We ran GGA-PBEsol on Pt8Ni5Fe3 [Amm2] and found that its near-Fermi-level density of states (DOS, window half-width ≈ 0.4 eV) is 1.188 states/eV per atom, its DOS spin polarization near E_F is -34.28 % and its highest spin magnetic moment among all atomic sites is 2.981 μB.
We ran PBE+D3 on Zn2MgTe3 [Imm2] and found that its electron band mass is 0.11 m₀.